Computed values

thermally activated (plasma-free) ALD of Mo3Si on Mo3Si(110) with Si termination, half-cycles in the order Mo(CO)6, SiH4, doses: 10 Pa for 2 s then 100 Pa for 10 s, with 5 s purges | a mean-field microkinetic model on optB88-vdW//rev-vdW-DF2 (worse than guessing on published processes) (remark: this model missed its lab check; growth from the precursor alone may be false; the model has no sink for the precursor's carbon, so any that stays limits growth; no growth of Mo3Si; that may be false, as this functional puts deposition too far uphill) | net Mo growth per cycle (100 °C) 0.00 atoms/nm² | net Si growth per cycle (100 °C) 0.00 atoms/nm² | net Mo growth per cycle (200 °C) 0.0052 atoms/nm² | net Si growth per cycle (200 °C) 0.010 atoms/nm² | net Mo growth per cycle (300 °C) 0.018 atoms/nm² | net Si growth per cycle (300 °C) 0.035 atoms/nm²
non-crystalline InGaZnO4, O atom (of a hydroxyl; neighbours Zn at 1.91 Å (which has 4 O), Ga at 2.13 Å (5 O), In at 2.31 Å (6 O); H at 0.979 Å; 0.98 Å from the defect) at interstitial H (charge +1; as a hydroxyl; nearest metals Zn at 2.2 Å, In at 2.5 Å, In at 2.6 Å, Ga at 2.6 Å and In at 2.7 Å) | r²SCAN with a full core hole (remark: such values missed their lab check; a learned potential made the glass) | shift of the onset of the O K-edge absorption (relative to the same atom without the defect) 2.07 eV | shift of the centroid of the O K-edge absorption (relative to the same atom without the defect) 0.72 eV
tetragonal barium titanium oxide (P4mm), zirconium substitutional on barium (Zr(Ba)) | DD-RSH-CAM (remark: the perfect host is probably unstable at 0 K) | zero phonon line (hole capture at charge +1) 3.58 eV | relaxation energy (hole capture at charge +1) 1.23 eV | mean phonon energy (hole capture at charge +1) 81 meV | lower bound on the Huang Rhys factor (hole capture at charge +1) 15.3 | classical barrier to nonradiative capture (hole capture at charge +1) 1.12 eV | emission peak if radiative (hole capture at charge +1) 2.35 eV
SiO2 on (001)-oriented Si (structure model 4), Si dangling bond (backed by three Si, a model of the Pb1 centre) near the interface, 0.8 Å deep in Si, measured from interface 2 | r²SCAN (remark: one site in one model; one charge is only metastable; the same calculation in HSE06 failed its lab check) | transition level above valence band of Si (+1/0) -0.29 eV | transition level above valence band of Si (0/-1) 0.79 eV
cubic Sc2O3 (Ia-3), vacancy of O, charge +2, atom: O with 4 Sc at 2.00 to 2.34 Å, 2.7 Å from the defect | HSE06 ΔSCF on r²SCAN geometries (remark: such values missed their lab check) | core-level O 1s binding-energy shift (relative to the perfect crystal) 0.74 eV
W atom dissolved interstitially in amorphous Ni60Nb40, relaxation started from the biggest holes in the network, averaged over sites | PBEsol on r²SCAN geometries (remark: not checked against measurements; a learned potential made the glass) | solution energy (against bulk W) 0.97 eV
amorphous oxide of In and Zn in the atomic ratio 1:3, O atom (bonded to 2 In and 2 Zn; 3.24 Å from the defect) at an O vacancy (charge 0; the missing O was bonded to 2 In and 2 Zn; nearest metals In at 1.4 Å, Zn at 2.1 Å, In at 2.7 Å, Zn at 3.2 Å and Zn at 3.3 Å) | HSE06 on r²SCAN geometries (remark: such values missed their lab check; a learned potential made the glass; includes a lasting rearrangement of the glass) | quadrupole coupling C_Q of ¹⁷O -2.98 MHz
gas-phase dissociative electron attachment e⁻ + ZnMe(iPr) → Zn(iPr)⁻ + CH3 | ωB97M-V//ωB97X-D3(BJ) (remark: not checked against measurements) | thermochemical threshold energy at 0 K 2.23 eV
Si-terminated IrSi(011) surface with adsorbed F atoms (lattice axes b < a < c), 1.57 nm² surface supercell | optB88-vdW//rev-vdW-DF2 (remark: not checked against measurements; the surface itself rearranges) | mean formation energy per adsorbate (5.7 per nm², against F2(g)) -4.17 eV | mean formation energy per adsorbate (6.4 per nm², against F2(g)) -4.09 eV
the gas-phase reaction Al(N(CH3)2)2Br → AlH(N(CH3)2)Br + CH3NCH2 | optB88-vdW//PBE0-D3(BJ) (remark: not checked against measurements) | reaction enthalpy at 298 K 152.5 kJ/mol
mixed-dimer (2×4) reconstruction of otherwise bare InP(001), reaction AsH3(g) + CH3* → AsH2* + CH4(g) (exchange with a surface group; the molecule's H atom bonds to the surface group's C atom, and the rest of the molecule stays on the surface) at a surface In atom, neighbouring P site occupied by H, cell area 2.77 nm² | rev-vdW-DF2//r²SCAN+rVV10 (remark: not checked against measurements) | adsorption energy before reaction (negative if bound) -0.23 eV | reaction energy (from the separated reactants to the separated products) -1.03 eV | reaction energy (from the separated reactants to the adsorbed products, before desorption) -1.11 eV | desorption energy of the gaseous product 0.08 eV
gaseous IrF3, name: iridium trifluoride | binary-encounter-Bethe (BEB) theory on Hartree-Fock orbitals with an ωB97M-V threshold (remark: not checked against measurements; Hartree-Fock's electronic state may differ from DFT's) | total electron-impact ionization cross section at 12 eV 0.0284 Å² | total electron-impact ionization cross section at 15 eV 0.217 Å² | total electron-impact ionization cross section at 20 eV 1.04 Å² | total electron-impact ionization cross section at 30 eV 3.30 Å² | total electron-impact ionization cross section at 50 eV 5.69 Å² | total electron-impact ionization cross section at 70 eV 6.68 Å²
dissociation of SiFBr⁻ into SiBr and F⁻ in the gas phase | ωB97M-V//ωB97X-D3(BJ) (remark: not checked against measurements) | dissociation energy at 0 K 3.83 eV
reaction 7/2 [AlH(CH3)2]2(g) + TiF4(g) → TiAl2(s) + 4 Al(CH3)2F(g) + AlH2(CH3)(g) + 5 CH4(g) | optB88-vdW//rev-vdW-DF2 (remark: this method missed its lab check, putting depositions too far uphill) | electronic reaction energy -1.05 eV | reaction free energy with each gas at 1 bar (200 °C) -4.38 eV | reaction free energy with each gas at 1 bar (300 °C) -5.09 eV | reaction free energy with each gas at 1 bar (400 °C) -5.80 eV
an O vacancy with added 2 H near the interface of monoclinic HfO2(001) on amorphous SiO2, 1.5 Å into the monoclinic HfO2 from interface 1 | HISS (remark: one site in one model; a metastable level in HSE06; the passivant doesn't stay bonded at the defect; includes a wider rearrangement of the stack; its depth differs with its charge; the same calculation in HSE06 missed its lab check) | transition level above valence band of monoclinic HfO2 (+4/+3) 3.66 eV
single tantalum atom on the (100) face of copper | GGA-PBEsol (remark: the same calculation in r2SCAN+rVV10 missed its lab check on barriers; functionals disagree on its spin) | hopping diffusion barrier in the easiest direction 0.803 eV | barrier for exchange with a surface atom 0.568 eV